{"compound": "O vacancy with added 2 H near the interface of amorphous SiO2 on amorphous InGaZnO4 (model 2)", "system": "in the amorphous InGaZnO4, 1.3 Å away from interface 2", "method": "HISS", "remark": "one site in one model; not checked against measurements", "binding energy (positive if bound) relative to 2 free H atoms (charge 0 before and after) [eV]": 4.28, "binding energy (positive if bound) relative to 2 free H atoms (Fermi level at the CBM of amorphous InGaZnO4) [eV]": 5.27}
{"compound": "V_O with 2 added H near the a-Al2O3/a-InGaZn4O7 interface", "system": "in the amorphous Al2O3, 0.4 Å away from interface 2", "method": "r²SCAN", "remark": "one site in one model; a nearby site is lower; a lower state of another sort isn't counted; includes a wider rearrangement of the stack; an unsure charge correction; a lower structure may be missing; the passivant doesn't stay bonded at the defect; not checked against measurements", "binding energy (positive if bound) relative to 2 free H atoms (Fermi level at the VBM of amorphous InGaZn4O7) [eV]": 8.06, "binding energy (positive if bound) relative to 2 free H atoms (Fermi level at mid-gap of amorphous InGaZn4O7) [eV]": 6.73, "binding energy (positive if bound) relative to 2 free H atoms (Fermi level at the CBM of amorphous InGaZn4O7) [eV]": 5.41}
{"compound": "an O vacancy with added 2 H near the interface of amorphous HfO2 on amorphous InGaZn4O7", "system": "0.6 Å into the amorphous InGaZn4O7 from interface 1", "method": "HISS", "remark": "one site in one model; a nearby site is lower; a lower state of another sort isn't counted; includes a wider rearrangement of the stack; a lower structure may be missing; the passivant doesn't stay bonded at the defect; not checked against measurements", "binding energy (positive if bound) relative to 2 free H atoms (Fermi level at the VBM of amorphous InGaZn4O7) [eV]": 10.66, "binding energy (positive if bound) relative to 2 free H atoms (Fermi level at mid-gap of amorphous InGaZn4O7) [eV]": 7.27}
{"compound": "V_O with 2 added H near the a-Al2O3/a-InGa3Zn2O8 interface", "system": "in the amorphous Al2O3, 1.2 Å away from interface 1", "method": "HISS", "remark": "one site in one model; a nearby site is lower; a lower state of another sort isn't counted; includes a wider rearrangement of the stack; a lower structure may be missing; the passivant doesn't stay bonded at the defect; its depth differs with its charge; not checked against measurements", "binding energy (positive if bound) relative to 2 free H atoms (Fermi level at the VBM of amorphous InGa3Zn2O8) [eV]": 11.50, "binding energy (positive if bound) relative to 2 free H atoms (Fermi level at mid-gap of amorphous InGa3Zn2O8) [eV]": 7.69}